Relaxed structures from a DFT study of the Si adatom on Mo/Si-terminated C11b MoSi2(110)

They can include metastable forms and reference structures, such as a clean host or a free molecule. Learned potentials proposed many of the starting structures, and made any amorphous part.

A slab (Mo40Si81), relaxed in r2SCAN with the first 48 atoms held:
121
Lattice="2.2267 11.7548 0 -11.304 3.9183 0 0 0 24" pbc="T T F"
Mo 0 0 6.5
Si -2.249 1.314 6.5
Si -4.538 2.604 6.5
Si -0.02 2.604 6.5
Mo -6.787 3.918 6.5
Mo -2.269 3.918 6.5
Si -9.036 5.232 6.5
Si -4.518 5.232 6.5
Si -0.001 5.232 6.5
Si -6.807 6.523 6.5
Si -2.29 6.523 6.5
Mo -9.056 7.837 6.5
Mo -4.539 7.837 6.5
Mo -0.021 7.837 6.5
Si -6.788 9.15 6.5
Si -2.27 9.15 6.5
Si -9.076 10.441 6.5
Si -4.559 10.441 6.5
Si -0.042 10.441 6.5
Mo -6.808 11.755 6.5
Mo -2.291 11.755 6.5
Si -9.057 13.069 6.5
Si -4.54 13.069 6.5
Si -6.828 14.359 6.5
Mo -5.652 1.959 8.764
Mo -1.135 1.959 8.764
Si -7.901 3.273 8.764
Si -3.384 3.273 8.764
Si -10.19 4.564 8.764
Si -5.672 4.564 8.764
Si -1.155 4.564 8.764
Mo -7.921 5.877 8.764
Mo -3.404 5.877 8.764
Mo 1.113 5.877 8.764
Si -10.17 7.191 8.764
Si -5.653 7.191 8.764
Si -1.136 7.191 8.764
Si -7.942 8.482 8.764
Si -3.424 8.482 8.764
Si 1.093 8.482 8.764
Mo -5.673 9.796 8.764
Mo -1.156 9.796 8.764
Si -7.922 11.11 8.764
Si -3.405 11.109 8.764
Si 1.112 11.11 8.764
Si -5.694 12.4 8.764
Si -1.176 12.4 8.764
Mo -7.943 13.714 8.764
Mo 0.001 0.005 11.009
Si -2.253 1.31 11.024
Si -4.526 2.607 11.021
Si -0.009 2.611 11.032
Mo -6.784 3.92 11.014
Mo -2.266 3.919 11.012
Si -9.037 5.234 11.034
Si -4.522 5.232 11.032
Si -0.005 5.23 11.032
Si -6.802 6.527 11.046
Si -2.286 6.525 11.032
Mo -9.051 7.838 11.026
Mo -4.543 7.835 11.026
Mo -0.024 7.836 11.012
Si -6.793 9.146 11.046
Si -2.281 9.144 11.032
Si -9.072 10.441 11.032
Si -4.558 10.44 11.034
Si -0.037 10.445 11.024
Mo -2.292 11.75 11.009
Mo -6.81 11.753 11.014
Si -9.069 13.066 11.021
Si -4.544 13.061 11.02
Si -6.824 14.367 11.02
Mo -7.955 13.73 13.237
Mo -3.413 13.698 13.237
Mo -1.133 1.96 13.254
Si -7.898 3.26 13.284
Si -3.374 3.265 13.303
Si -5.663 4.544 13.298
Si -10.188 4.571 13.31
Si -1.153 4.563 13.309
Mo -7.919 5.875 13.293
Mo -3.401 5.872 13.27
Mo 1.111 5.883 13.27
Si -10.16 7.199 13.326
Si -1.137 7.192 13.309
Si -3.435 8.474 13.326
Si 1.084 8.49 13.303
Mo -5.675 9.798 13.292
Mo -1.157 9.795 13.254
Si -7.931 11.13 13.298
Si -3.406 11.103 13.31
Si 1.112 11.117 13.295
Si -5.697 12.413 13.284
Si -1.176 12.393 13.295
Si -5.655 7.189 13.361
Si -7.94 8.485 13.361
Mo -0.009 0.022 15.445
Mo -6.783 3.835 15.424
Mo -2.281 11.733 15.445
Mo -6.812 11.838 15.424
Si -2.236 1.322 15.528
Si -4.545 2.569 15.526
Si -0.009 2.616 15.52
Mo -2.25 3.909 15.452
Si -4.483 5.18 15.55
Si 0.023 5.231 15.545
Si -2.314 6.524 15.545
Mo -4.564 7.803 15.532
Mo -0.041 7.846 15.452
Mo -9.03 7.87 15.532
Si -2.281 9.139 15.52
Si -0.054 10.433 15.528
Si -9.111 10.493 15.55
Si -4.51 13.026 15.505
Si -9.049 13.104 15.526
Si -6.858 14.402 15.505
Si -9.02 5.195 15.586
Si -6.771 6.281 15.603
Si -6.823 9.391 15.603
Si -4.574 10.478 15.586
Si -6.797 7.836 17.251

A slab (Mo40Si81), relaxed in r2SCAN with the first 48 atoms held:
121
Lattice="2.2267 11.7548 0 -11.304 3.9183 0 0 0 24" pbc="T T F"
Mo 0 0 6.5
Si -2.249 1.314 6.5
Si -4.538 2.604 6.5
Si -0.02 2.604 6.5
Mo -6.787 3.918 6.5
Mo -2.269 3.918 6.5
Si -9.036 5.232 6.5
Si -4.518 5.232 6.5
Si -0.001 5.232 6.5
Si -6.807 6.523 6.5
Si -2.29 6.523 6.5
Mo -9.056 7.837 6.5
Mo -4.539 7.837 6.5
Mo -0.021 7.837 6.5
Si -6.788 9.15 6.5
Si -2.27 9.15 6.5
Si -9.076 10.441 6.5
Si -4.559 10.441 6.5
Si -0.042 10.441 6.5
Mo -6.808 11.755 6.5
Mo -2.291 11.755 6.5
Si -9.057 13.069 6.5
Si -4.54 13.069 6.5
Si -6.828 14.359 6.5
Mo -5.652 1.959 8.764
Mo -1.135 1.959 8.764
Si -7.901 3.273 8.764
Si -3.384 3.273 8.764
Si -10.19 4.564 8.764
Si -5.672 4.564 8.764
Si -1.155 4.564 8.764
Mo -7.921 5.877 8.764
Mo -3.404 5.877 8.764
Mo 1.113 5.877 8.764
Si -10.17 7.191 8.764
Si -5.653 7.191 8.764
Si -1.136 7.191 8.764
Si -7.942 8.482 8.764
Si -3.424 8.482 8.764
Si 1.093 8.482 8.764
Mo -5.673 9.796 8.764
Mo -1.156 9.796 8.764
Si -7.922 11.11 8.764
Si -3.405 11.109 8.764
Si 1.112 11.11 8.764
Si -5.694 12.4 8.764
Si -1.176 12.4 8.764
Mo -7.943 13.714 8.764
Si -2.256 1.311 11.026
Si -4.533 2.61 11.029
Si -0.011 2.61 11.034
Mo -11.301 3.92 11.015
Mo -6.788 3.921 11.024
Mo -2.269 3.918 11.012
Si -9.034 5.233 11.044
Si -4.527 5.226 11.034
Si -0.006 5.227 11.029
Si -6.809 6.521 11.044
Si -2.283 6.526 11.026
Mo -9.054 7.834 11.024
Mo -4.541 7.835 11.015
Mo -0.022 7.838 11.008
Si -6.797 9.145 11.034
Si -2.276 9.147 11.022
Si -9.069 10.443 11.029
Si -4.553 10.445 11.026
Si -0.036 10.444 11.022
Mo -6.808 11.755 11.012
Mo -2.29 11.753 11.008
Si -9.063 13.064 11.026
Si -4.546 13.067 11.029
Si -6.819 14.364 11.034
Mo -1.141 1.959 13.255
Si -7.896 3.275 13.341
Si -3.386 3.275 13.306
Si -10.201 4.557 13.3
Si -5.676 4.56 13.341
Si -1.153 4.561 13.306
Mo -7.921 5.877 13.318
Mo -3.397 5.878 13.255
Mo 1.112 5.879 13.252
Si -10.166 7.194 13.341
Si -5.642 7.197 13.3
Si -1.13 7.19 13.304
Si -7.946 8.48 13.341
Si -3.415 8.487 13.288
Si 1.091 8.477 13.304
Mo -5.669 9.801 13.255
Mo -1.156 9.796 13.251
Si -7.921 11.106 13.306
Si -3.403 11.114 13.304
Si 1.104 11.104 13.288
Si -5.695 12.403 13.306
Si -1.181 12.401 13.304
Mo -7.946 13.708 13.255
Mo -3.424 13.712 13.252
Mo -2.269 3.918 15.449
Mo -0.012 7.82 15.449
Mo -4.498 7.86 15.435
Mo 2.187 11.732 15.435
Mo -6.808 11.755 15.449
Mo -2.3 11.771 15.449
Si -2.244 1.321 15.538
Si -4.566 2.609 15.527
Mo -6.798 3.937 15.527
Si 0.028 5.227 15.527
Si -2.294 6.515 15.538
Mo -9.045 7.817 15.527
Si -2.236 9.17 15.535
Si -9.086 10.414 15.527
Si -4.568 10.441 15.538
Si -0.075 10.421 15.535
Si -9.048 13.068 15.538
Si -4.529 13.095 15.527
Si -0.064 2.572 15.552
Si -9.15 5.165 15.598
Si -4.475 5.264 15.553
Si -6.692 6.589 15.598
Si -6.738 9.172 15.552
Si -6.878 14.338 15.553
Si -7.922 5.878 17.399
